Simulation summary

A H interstitial defect in PbSnI6 (P-3m1) was studied in the study of a defect (r2SCAN+rVV10, against HSE06's band edges), where its defect formation energy of interstitial hydrogen in the +1 charge state for EF at the top of the valence band equals 0.55 eV.